DFT results

PBEsol predicts that LaGd2Al3F18 (Immm) has a theoretical band gap of 4.62 eV.
LDA predicts that monoclinic MgCu$_2$Zn$_6$ (C2/m, monoclinic) has a theoretical band gap of 0.00 eV.
HSE06 gives orthorhombic Rb$_2$Hg$_4$ScAlTe$_8$ (P222, orthorhombic) a theoretical band gap of 1.93 eV.
HISS predicts that tetragonal Nd$_2$CuZn$_4$Ga$_3$ (P-4m2, tetragonal) has a theoretical band gap of 0.00 eV.
HSE06 predicts that tetragonal Y$_5$Sc$_4$Rh$_4$ (110) (I4/m, tetragonal) (thickness t = 8.3 Å) has a theoretical band gap of 0.00 eV.
optPBE-vdW gives tetragonal Ti$_4$CuBi$_2$ (I4/mcm, tetragonal) a theoretical band gap of 0.00 eV.
HSE06 gives Mg6Cd2Zn4Te9S3 (Pm) a theoretical band gap of 1.26 eV.
r2SCAN+SOC predicts that orthorhombic Nb$_2$W$_2$Mo (110) (Fmm2, orthorhombic) (thickness t = 5.2 Å) has a theoretical band gap of 0.00 eV.